BeSiBiSb (Cc) | GGA-PBEsol | transverse speed of sound in a polycrystal: 2.463 km/s | elastic Debye temperature: 276.5 K
Sb₂O₅ (C2/c, #15) | HSE | calculated smallest direct gap: 2.464 eV
Ge3Sn2SeTe4 (I4mm) | r²SCAN | energy of formation: -0.09 eV per atom
Sn4PbSi3 (R3m) | optB88-vdW | volume: 30.9 Å³ per atom
LaSbAs (P6̄m2, #187) | TASK | density of states within about 0.2 eV of the Fermi level: 0.535 states/eV per atom
Tl₄H₄TeSe₃ (P1, #1) | HSE06+D3 | mean distance from Te to its 9 nearest neighbours: 3.398 Å
AgInSe₂ (P3m1, #156) | MACE-MPA-0 (machine-learned potential) | shear modulus (Hill average): 8.49 GPa | Young's modulus (Hill average): 23.81 GPa | elastic constant C11: 53.20 GPa | elastic constant C12: 38.37 GPa | elastic constant C13: 29.06 GPa | elastic constant C33: 66.60 GPa
BaSrPdPtH₈ (Cm, #8) | MS1 | energy of mixing from Ba2PdPtH8 and Sr2PdPtH8 in the C2/m structure: 1.951 meV/atom
Mg2Rh (I4/mcm) | r²SCAN | resistivity at 300 K: 6.5 μΩ cm
CaRhAl (P-62m) | r²SCAN+SOC | density of states within about 0.2 eV of the Fermi level: 0.421 states/eV per atom
LaNiAl₃ (I4̄m2, #119) | SevenNet-l3i5 (machine-learned potential) | energy of formation: -0.49 eV per atom
Ga₂SiTe (I4̄2d, #122) | r²SCAN | energy of formation: -0.20 eV per atom
Cu₃Te₂ (P3̄m1, #164) | r²SCAN | density of states within about 0.2 eV of the Fermi level: 0.344 states/eV per atom | Drude plasma energy (mean over directions): 4.544 eV | Drude plasma energy (in the basal plane): 4.843 eV | Drude plasma energy (along c): 3.879 eV | resistivity times mean free path, ρλ (mean over directions): 17.41 10⁻¹⁶ Ω m² | resistivity times mean free path, ρλ (in the basal plane): 15.49 10⁻¹⁶ Ω m²
Zr₃S₄Se₂ (Cm, #8) | r²SCAN+rVV10 | volume: 23.8 Å³ per atom
GeCu₂O₄ (C2/c, #15) | GGA-PBEsol | net moment: 0.00 μB per atom
RhSb (P6₃/mmc, #194) | GGA-PBEsol (remark: without LO-TO splitting) | top optical phonon: 243 cm⁻¹
KLaS2 (P63/mmc) | r²SCAN | lowest optical phonon at the zone centre (negative if imaginary): 37.05 cm⁻¹ | mean electronic relative permittivity: 4.342 | long-wavelength refractive index (mean over directions): 2.084 | birefringence (extraordinary less ordinary index): -0.256
RbPbTlBr6 (P312), +1.5% biaxial strain in the (11-20) plane, other dimensions held | GGA-PBEsol (remark: without LO-TO splitting) | top optical phonon: 142 cm⁻¹
ordered AlAs₀.₅Sb₀.₅ (Pmn2₁, #31) | DFT-LDA | hole mass (harmonic mean over directions): 0.210 m_e
Ti₆O (P3̄1m, #162), ε_[112̄0] = -1%, uniaxial | GGA-PBEsol | calculated band gap: 0.00 eV
CaPbSe₂ (R3̄m, #166) | GGA-PBEsol | elastic constant C13: 39.98 GPa | elastic constant C33: 83.45 GPa | elastic constant C44: 43.68 GPa | Poisson's ratio (Hill average): 0.260 | longitudinal speed of sound in a polycrystal: 3.868 km/s | transverse speed of sound in a polycrystal: 2.203 km/s
TiMo (Amm2, #38) | GGA-PBEsol | density of states within about 0.2 eV of the Fermi level: 1.149 states/eV per atom
Ba₂Ra₄As₃I₃ (P1̄, #2) | GGA-PBEsol | volume: 42.7 Å³ per atom
LaCuP (P6₃/mmc, #194), using the LaRhP cell parameters | r²SCAN (remark: doubtful: the average over energy may be far from the value at the Fermi level itself, and can even change the other way) | density of states within about 0.2 eV of the Fermi level: 0.758 states/eV per atom